Task: estimate the r2SCAN result for V_Ta× in a sheet of Ta3CSe3 (supercell of 28 atoms) (remark: doubtful).
Answer: vacuum work function 5.07 eV